We ran r2SCAN+rVV10 on the band of the antisymmetric Si-O stretch of O bonded to two Si (one mode per cell) at the reacting site before the step O-SiMe3* + AlMe2(OiPr) → O-AlMe(OiPr)* + SiMe4 (earlier: SiMe3(NMe2) binds at O-H and loses NMe2 as HNMe2) on α-cristobalite SiO2(101) with 4.9 single silanols per nm² (1.6 nm² cell) (remark: not checked against measurements) and found that its infrared intensity (per cell, field normal to the surface) is 340 km/mol.

We ran rev-vdW-DF2//r2SCAN+rVV10 on the reaction O-H* + ZnEt2 → O-ZnEt* + C2H6 (first ligand exchange) on monoclinic HfO2(-111) surface, hydroxylated to 2.3 terminal OH nm⁻² and 2.3 bridging OH nm⁻², with 2.3 H2O nm⁻² (cell cross-section 1.31 nm² parallel to the surface) (remark: not checked against measurements; other bonds change too) and found that its reaction energy (from the separated reactants to the separated products) is -1.01 eV, its reaction energy (from the separated reactants to the adsorbed products, before desorption) is -1.23 eV and its desorption energy of the gaseous product is 0.22 eV.